Task: estimate the HISS result for substitutional C on an O site with added F near the amorphous HfO₂/amorphous In₂O₃ interface (a-In₂O₃ side of interface 1, d = 6.4 Å) (remark: one site in one model; one charge is only metastable; includes a wider rearrangement of the stack; an unsure charge correction; its depth differs with its charge; the same calculation in HSE06 missed its lab check).
Answer: (+5/+3) charge transition level above the a-In₂O₃ VBM 4.81 eV